missing O atom with N added, near the boundary of amorphous Al2O3 on amorphous InGaZn4O7, 0.1 Å into the amorphous Al2O3 from interface 1 | HISS (remark: one site in one model; the same calculation in HSE06 missed its lab check) | E(+1/-1) − E_V, with E_V of amorphous InGaZn4O7 2.07 eV
an O vacancy with added H near the interface of amorphous HfO2 on amorphous InGaZn4O7, 1.8 Å into the amorphous InGaZn4O7 from interface 1 | HSE06 hybrid DFT (remark: one site in one model; one charge is only metastable; the glass itself may hold the carrier; the passivant doesn't stay bonded at the defect; includes a wider rearrangement of the stack; this method missed its lab check) | E(+3/+2) − E_V, with E_V of amorphous InGaZn4O7 2.86 eV | E(+3/+1) − E_V, with E_V of amorphous InGaZn4O7 2.69 eV | E(+2/+1) − E_V, with E_V of amorphous InGaZn4O7 2.52 eV